formula & case & theory & remark & result \\
\hline
3C-SiC & platinum on the silicon site (PtSi), 3C polytype, charge 0, spin 1, about Cs symmetry, nucleus: C with 4 Si at 1.88 to 1.89 Å, 4.76 Å from the atom with the most spin, mean of 4 alike, the higher in isotropic coupling's size of 2 such & HSE & the ground state is unsure & isotropic ¹³C hyperfine coupling constant 5.31 MHz; ¹³C anisotropic hyperfine parameter b (A∥ = a + 2b) 0.78 MHz; ∫(ρ↑ − ρ↓) dV over the atom's Voronoi cell 0.014 electrons; l = 0 projected spin population in the atom's PAW sphere 0.002 electrons; site-projected net spin of p character (PAW sphere) 0.007 electrons \\
cubic diamond (C) & germanium-vacancy complex (GeC–VC), charge 0, spin 1, about D3d symmetry, nucleus: C with 3 C at 1.51 to 1.53 Å and 1 Ge at 2.02 Å, with the most spin, mean of 6 alike & PBEsol on HSE06 geometries & - & isotropic ¹³C hyperfine coupling constant 34.8 MHz; ¹³C anisotropic hyperfine parameter b (A∥ = a + 2b) 11.8 MHz; ∫(ρ↑ − ρ↓) dV over the atom's Voronoi cell 0.206 electrons \\